We ran GFN1-xTB (tight binding) on CuPt-ordered In2PAs (R3m) (-1% uniaxial strain along [0001]) and found that its lowest zone-center optical phonon frequency (negative if imaginary) is 27.19 cm-1.
We ran GGA-PBE on SeTeZn2 (P3m1) ((11-20) biaxial strain, ε = -0.75%) and found that its lowest zone-center optical phonon frequency (negative if imaginary) is 43.20 cm-1.
We ran MACE-MPA-0 (machine-learned potential) on Pb3Si (R3m) and found that its lowest zone-center optical phonon frequency (negative if imaginary) is 28.35 cm-1.
We ran GGA-PBEsol on HfO4Zr (Cmmm) (-3% biaxial strain parallel to (001), zero out-of-plane strain) and found that its lowest zone-center optical phonon frequency (negative if imaginary) is -72.81 cm-1, its relative permittivity εr (electronic contribution, averaged over directions) is 4.960 and its direction-averaged n(0) is 2.227.
We ran PBE+D3(BJ) on 1T-SnSe2 (P-3m1) (at 8 GPa) and found that its lowest zone-center optical phonon frequency (negative if imaginary) is 157.6 cm-1.
We ran GGA-PBE on GeMg2O6Si (R3) and found that its lowest zone-center optical phonon frequency (negative if imaginary) is 230.5 cm-1.
When cubic perovskite KNbO3 ((001) biaxial strain, ε = -2%) is calculated with MACE-MPA-0 (machine-learned potential), the lowest zone-center optical phonon frequency (negative if imaginary) is -250.5 cm-1.
When AsIn4P3 (P-4m2) is calculated with GFN1-xTB (tight binding), the lowest zone-center optical phonon frequency (negative if imaginary) is 34.07 cm-1.